Computed values

Calculations on AgCuKI$_{3}$ [Pmm2, No. 25] with PBEsol yield a bulk modulus of 26 GPa.

Calculations on Ti3InN4 [Pm-3m] with PET-OMAD-S (machine-learned potential) yield a lowest optical phonon at the zone centre (negative if imaginary) of 154.8 cm⁻¹.

With HSE06@PBE, we obtain for lithium aluminum nitride (Li$_{3}$AlN$_{2}$) [I4$_{1}$/amd, No. 141] a calculated smallest direct gap of 1.444 eV. In experiments on Li3AlN2 (Ia-3), the band gap is 4.4 eV (direct).

With Stillinger-Weber (force field), we obtain for Hg$_{2}$STe [P3m1, No. 156] (uniaxial [0001] strain of -1%) a lowest optical phonon at the zone centre (negative if imaginary) of 45.04 cm⁻¹.